crystal & symmetry & theory & K$_{0}$ [GPa] \\
\hline
trigonal Hg$_{4}$SSe$_{3}$ & P3m1, no. 156 & AM05 & 53 \\